Calculated properties

LDA predicts that alpha-GaF3 has a formation energy from the elements of -2.82 eV/atom. When it is measured, the formation enthalpy is -1175 kJ/mol.

LAK gives Ag2ZnSiS3Se in Cm (remark: doubtful: it includes the strain energy of another functional's geometry) a formation energy from the elements of -0.62 eV/atom.